DFT results

When MgHg2Se2S in P1 is calculated with B3PW91, the mixing energy relative to MgHg2S3 and MgHg2Se3 in the Cm structure is 0.398 meV per atom.